Calculated properties

Formula, Symmetry, Method, Onset of direct absorption at 1 per μm [eV], Calculated onset above band gap [eV], Onset of direct absorption at 10 per μm [eV], Direct absorption at 589 nm [per μm], Efficiency of an ideal solar cell 0.5 μm thick by direct absorption [%]
BeCs2GeSe4, Fddd, r2SCAN+rVV10 shifted to the HSE06 gap, 3.21, 0.32, 3.83, 0.00, 2.6
GaInCa2S5, Cmc21, r2SCAN shifted to the HSE06 gap, 3.20, 0.32, 3.70, 0.00, 3.0
Sr4BiO13P3, P21/m, r2SCAN shifted to the HSE06 gap + SOC, 4.80, 0.00, 4.86, 0.00, 0.0
CsAlGeO4, Imm2, r2SCAN shifted to the HSE06 gap, 6.34, 0.69, 7.01, 0.00, 0.0
BaTeO3, P21, r2SCAN shifted to the HSE06 gap, 5.09, 0.12, 5.17, 0.00, 0.0
CoLi2NaH6, P-3m1, r2SCAN shifted to the HSE06 gap, 4.71, 0.54, 6.44, 0.00, 0.0
C16H22Ce2O14P4, P-1, r2SCAN+rVV10 shifted to the HSE06 gap, 5.97, 2.14, 6.91, 0.00, 0.0
Cs3TlSe2O6, P-3m1, r2SCAN shifted to the HSE06 gap, 4.04, 0.02, 4.65, 0.00, 0.0
PaGeO4F, C2/m, r2SCAN shifted to the HSE06 gap, 4.95, 0.12, 5.20, 0.00, 0.0
Sr2O(OH)2, P-3m1, r2SCAN+rVV10 shifted to the HSE06 gap, 5.09, 0.02, 6.16, 0.00, 0.0
kappa-Ga2O3, Pna21, r2SCAN shifted to the HSE06 gap, 4.35, 0.06, 5.56, 0.00, 0.0
Ni3CaBa2F12, R-3m, r2SCAN+U shifted to the HSE06 gap, 6.46, 0.25, 8.33, 0.00, 0.0